Simulation summary

According to hybrid DFT (HSE06), Li on Al's site next to a vacancy of N in wurtzite AlN (P63mc) (charge +2, spin 1/2, about Cs symmetry, nucleus: N with 4 Al at 1.89 to 1.90 Å, 2.9 Å from the atom with the most spin, mean of 2 alike) has a ¹⁴N Fermi contact hyperfine constant of 3.15 MHz, a dipolar hyperfine coupling T of ¹⁴N (A∥ = A_iso + 2T) of 2.77 MHz, an e²Qq/h (¹⁴N) of 0.32 MHz, an asymmetry parameter η of 0.29, a Voronoi spin population of the atom of 0.048 electrons and a s-orbital spin population in the atom's PAW sphere of 0.002 electrons.
According to LAK on r2SCAN geometries, an O atom (bonded to 2 In and 2 Zn; 3.49 Å from the defect) at an O vacancy holding one H (charge -1; as H on metal; the missing O was bonded to 1 In and 3 Zn; nearest metals In at 1.6 Å, Zn at 2.0 Å, Zn at 2.0 Å, Zn at 2.2 Å and Zn at 3.1 Å) in amorphous indium gallium zinc oxide with an atomic ratio of In:Ga:Zn = 2:1:3 (remark: such values missed their lab check; a learned potential made the glass; it may ionize in a larger cell; metals trap two of the electrons, and in HSE06 such forms are almost never as stable as charge +1) has a ¹⁷O quadrupolar coupling constant C_Q of 3.96 MHz.